First-principles data

CaAuBi2 (space group P4/nmm), (101) facet, 12.6 Å thin film
functional: r2SCAN+SOC
work function: 4.07 eV

Y8IrZn2 (space group P-1), neutral yttrium antisite on the zinc site, supercell size: 33 atoms, reference: pure elements
functional: BEEF-vdW
remark: doubtful: it includes the strain energy of another functional's geometry
formation energy: 1.66 eV

A15 tungsten, substitutional silicon atom (12-fold site), 1 out of 32
functional: r2SCAN
density of states within about 0.4 eV of the Fermi level: 0.449 states/eV per atom

ZrRh5In4 (space group P4/mmm)
functional: PBEsol
lowest optical phonon at the zone centre (negative if imaginary): 54.57 cm⁻¹